First-principles data

oxygen vacancy near the interface between nitrided SiO2 and the polar faces of 4H-SiC, depth 5.4 Å in a-SiO2 from interface 2, C-face 4H-SiC(000-1)/nitrided SiO2, site bound to 2 Si by r2SCAN (remark: one site in one model; the carrier is trapped on other atoms nearby; its rebonding leaves an atom further out short of a bond; not converged with the cell's size; the same calculation in HSE06 missed its lab check) -> effective correlation energy U (charge +1) 1.23 eV